First-principles data

When KAsTe2 in R3m is calculated with TPSS, the conduction-band effective mass is 0.12 m0.

When VN2F4 in P-1 is calculated with HSE06+D3(BJ) (remark: doubtful), the conduction-band effective mass is 9.20 m0.

We ran WC on Cd6SeTe5 in P-4m2 and found that its conduction-band effective mass is 0.05 m0.

When BeZnTe2 in I-42d is calculated with LDA, the conduction-band effective mass is 0.34 m0.

We ran PBEsol on NaLiLaScTe4 in P2/m (remark: doubtful) and found that its conduction-band effective mass is 0.47 m0.

When CsCuS in Cmcm is calculated with MS-PBEl, the conduction-band effective mass is 0.57 m0.

When dicesium zinc tetrachloride in I4/mmm is calculated with r²SCAN, the conduction-band effective mass is 0.55 m0.

We ran PBEsol on KRbLaSbSe4 in P2/m (remark: doubtful) and found that its conduction-band effective mass is 0.27 m0.

We ran r²SCAN on KAuH2 in R-3m and found that its conduction-band effective mass is 0.54 m0.

When K2Al2Po3Te in Fmm2 is calculated with LDA, the conduction-band effective mass is 0.27 m0.

We ran PBEsol on BaTl2Se4 in Cccm and found that its conduction-band effective mass is 0.32 m0.

When Mg3Zn3GeS8 in C2/m is calculated with r²SCAN, the conduction-band effective mass is 0.25 m0.

We ran HSE06 on AgCuCdGeSe2S2 in C2 and found that its conduction-band effective mass is 0.14 m0.

When InSbTeO6 in P312 is calculated with r²SCAN, the conduction-band effective mass is 0.29 m0.

We ran PBEsol+D3(BJ) on MgZnSb2O7 in C2 and found that its conduction-band effective mass is 0.30 m0.

When Be2GeSiAs4 in I-4 is calculated with HISS, the conduction-band effective mass is 0.30 m0.